Simulation summary

With ωB97M-V/SMD//B3LYP-D4, we obtain for the aqueous cleavage of the In-N bond of In(OH)2(H2O)-NHIn(OH)2(H2O) (a cluster model of InN) by HCl (3 further explicit waters, etchant at 1 mol/L, its parts already together, a path on which the metal first binds the new group) (remark: this method missed its lab check; the change with temperature is unreliable; the metal has fewer neighbors than in many solids, so may react far more easily than its film; the metal may hold too few waters; ωB97M-V's barriers on metals are below measured ones; forms with a further bridge, which can be much lower, were left out) a largest free energy barrier at 80 °C measured from the reactants or any preceding minimum of 61.9 kJ/mol and a log10(k<sub>Eyring</sub>/s⁻¹) per bond at 80 °C with 1 mol/L pre-associated etchant of 3.7.
With RPBE, we obtain for B in an interstice of the coincidence-type interphase boundary between (110)-oriented tetragonal WSi<sub>2</sub> and (0001)-oriented, Ta-terminated WC-type TaN (areal solute density 1/0.71 nm⁻², commensurate 4:9 surface cells, θ = 0.2°, ε(TaN) = 3.1%, 2.3%) (remark: the same calculation in r2SCAN missed its lab check; an idealized interface, with no sites tried inside the TaN; the conductor would break within itself first) a Rice-Wang change in work of separation per solute atom, solute on the WSi<sub>2</sub> fracture surface (negative if embrittling) of -0.05 eV.
With PBE0-D3(BJ)//ωB97X-D3(BJ), we obtain for the reactant complex of the gas-phase protolysis Hf(OH)I3 + H2O → Hf(OH)2I2 + HI (singlet) (remark: not checked against measurements) a H − H(separated reactants) at 298 K of -62.9 kJ/mol.
With PBEsol on r²SCAN geometries, we obtain for an La atom dissolved interstitially in amorphous Al<sub>3</sub>O<sub>3</sub>N (total charge +1, E<sub>F</sub> halfway between the band edges, sample mean over cells with the metal at each cell's lowest-energy site) (remark: not checked against measurements; a learned potential made the glass) an incorporation energy with respect to bulk La of -1.01 eV and a solution energy relative to a free lanthanum atom of -5.75 eV.
With optB88-vdW on rev-vdW-DF2 geometries, we obtain for an ordered monolayer of the phosphonic acid C12H24F3O3P (R-PO(OH)2 → RPO3H* + ½ H2, R = 12,12,12-trifluorododecyl) on clean Pt(111) (surface density 5 molecules per nm², 1 in each cell) (remark: this kind of calculation missed its lab check; such changes were mostly too negative; noisy by about 0.05 eV; includes a rearrangement of the surface) a work function shift ΔΦ on coating of -0.40 eV.
Calculations on the Mo(CO)4 adsorbate on a Mo/Si-terminated (110) slab of tetragonal MoSi2 with rev-vdW-DF2 (remark: this method missed its lab check; a ligand is bound by another atom than usual) yield a ΔE<sub>f</sub> [Mo(s), CH<sub>4</sub>(g), H<sub>2</sub>O(g), H<sub>2</sub>(g) reference] of 5.02 eV.
Calculations on the third intermediate in the aqueous cleavage of the Si-N bond of SiF3-NHSi(NH2)3 (a cluster model of silicon nitride) by water (helped by H3PO4) (3 further explicit waters, etchant at 1 mol/L, associative path; at this point: adduct) with ωB97M-V/SMD//B3LYP-D4 yield a Wiberg bond order (WBO) of the silicon–nitrogen bond to the leaving group of 0.45, a q<sub>IAO</sub>(central Si) of 2.01 e, a partial charge on the leaving nitrogen from intrinsic atomic orbital analysis of -0.97 e and a bond order (Wiberg) of the new Si–O linkage of 0.72.
Calculations on the Ga–vacancy complex (Ga<sub>Al</sub>–Vac<sub>O</sub>) in θ-alumina (charge -1, spin 1/2, on the Al site with 4 O at a mean 1.77 Å and the O site with 3 Al at a mean 1.79 Å, about C1 symmetry, nucleus: Al with 5 O at 1.89 to 2.05 Å, with the most spin) with DD-PBE0 on HSE06 geometries (remark: the sign means little, as η is near 1) yield a quadrupole coupling constant C<sub>Q</sub>(²⁷Al) of -4.77 MHz.